1. bare RuAl(110), Ta atom (bonded to 5 Cl, and to Al of the surface) of intact adsorbed TaCl5, coverage 1.00 per nm²: r²SCAN+rVV10 (remark: at best metastable, as a reacted form is lower) d_min(Ta–Cl) 2.37 angstrom, longest Ta-Cl bond distance 2.42 angstrom, Ta(adsorbate)-Al(surface) bond distance 2.62 angstrom, height above the topmost non-hydrogen atom of the adsorbate-free surface 2.3 angstrom